First-principles data

Ni3PtMo4 (P4/mmm) | r2SCAN | density of states N(E) averaged over approximately E_F ± 0.2 eV: 0.812 states/eV per atom
CoFeMo4B4 (P4/m), (110) in-plane biaxial strain of -2% | PW91 | density of states N(E) averaged over approximately E_F ± 0.2 eV: 0.546 states/eV per atom | spin polarization P close to the Fermi level: -20.02 % | highest spin moment of any atom: 1.770 μ_B
NbInS4 (P-6m2), +1% strain applied along the [11-20] axis | optB86b-vdW | density of states N(E) averaged over approximately E_F ± 0.2 eV: 0.989 states/eV per atom
WC-type NbN (P-6m2), +2.4% biaxial strain in the (10-10) plane | WC | density of states N(E) averaged over approximately E_F ± 0.2 eV: 0.091 states/eV per atom
MoO2Se (P4/mmm), pressure: 10 GPa | PBE (remark: doubtful) | density of states N(E) averaged over approximately E_F ± 0.2 eV: 0.158 states/eV per atom | average Fermi velocity: 4.825 10⁵ m/s
W2ReS5Se, sheet | LDA | density of states N(E) averaged over approximately E_F ± 0.2 eV: 0.533 states/eV per atom | spin polarization P close to the Fermi level: 12.38 % | highest spin moment of any atom: 0.266 μ_B
ordered Sn0.25Si0.25Ge0.5 (P3m1), biaxially strained by +2% in the (0001) plane, cell otherwise fixed | PBE | density of states N(E) averaged over approximately E_F ± 0.2 eV: 0.076 states/eV per atom | strain energy E_s: 8.450 meV atom⁻¹ | mean in-plane stress σ_∥ (positive = tensile): 2.617 GPa
rock-salt aluminium antimonide | PBEsol | density of states N(E) averaged over approximately E_F ± 0.2 eV: 0.566 states/eV per atom | average Fermi velocity: 8.941 10⁵ m/s